Computed values

Formula	Symmetry	Case	Method	Remark	Result
α-Al2O3	R-3c	Cl on O's site next to La on Al's site, charge 0, spin 1/2, about C1 symmetry, nucleus: Al with 6 O at 1.85 to 2.11 Å, 2.95 Å from the atom with the most spin	r2SCAN on HSE06 geometries	this charge is never the stable one	²⁷Al C$_Q$ 7.64 MHz; Voronoi spin population of the atom 0.183 electrons
AlN	-	pair made of Si incorporated on the Al sublattice and Sc incorporated on the Al sublattice, charge 0, spin 1/2, about C1 symmetry, nucleus: Al with 4 N at 1.87 to 1.90 Å, 5.32 Å from the atom with the most spin	PBEsol on HSE06 geometries	the sign means little, as η is near 1	²⁷Al C$_Q$ 1.87 MHz